Computed values

cubic CoHfInPd (space group No. 215) by MACE-MPA-0 (machine-learned potential) → Hill shear modulus 37.83 GPa, aggregate Young's modulus Y (VRH) 104.0 GPa, Γ-point frequency of the computational cell's topmost phonon branch 181.6 cm^-1, total energy with respect to the F-43m-ordered phase -41.80 meV atom⁻¹, isotropic Poisson ratio (VRH) 0.374
KLuTe2 (space group R-3m) by MACE-MPA-0 (machine-learned potential) → Hill shear modulus 16.44 GPa, aggregate Young's modulus Y (VRH) 41.23 GPa, elastic stiffness constant C<sub>11</sub> 53.97 GPa, elastic stiffness constant C<sub>12</sub> 14.85 GPa, elastic stiffness constant C<sub>13</sub> 17.09 GPa, elastic stiffness constant C<sub>33</sub> 45.93 GPa